First-principles data

## tetragonal Cu8Ge (I4/mmm)
r2SCAN results
lattice constant a: 7.615 Å
lattice constant c: 3.684 Å
density: 9.033 g/cm³
mean distance to the nearest neighbour: 2.520 Å
shortest distance from Ge to its first shell of neighbours: 2.556 Å
longest distance from Ge to its first shell of neighbours: 2.583 Å

## rhombohedral Rh4Pt (R-3m)
PET-OMat-S (machine-learned potential) results
volume: 14 Å³ per atom